Simulation summary

## SiO2(101) (α-cristobalite, 4.9 single silanols/nm²), band of the antisymmetric N-C stretch of CH3 bonded to N (mixed with the rock of CH3 bonded to N; one mode per cell) at the reacting site before the step O-Hf(C5H5)(NMe2)(OH)* + H2O → O-Hf(C5H5)(OH)2* + HNMe2 (earlier: HfCp(NMe2)3 binds at O-H and loses NMe2 as HNMe2, then H2O replaces the grafted group's NMe2 with OH, releasing HNMe2), in-plane cell area of 1.6 nm²
r2SCAN+rVV10 results
remark: not checked against measurements
out-of-plane IR intensity per cell: 0.3 km/mol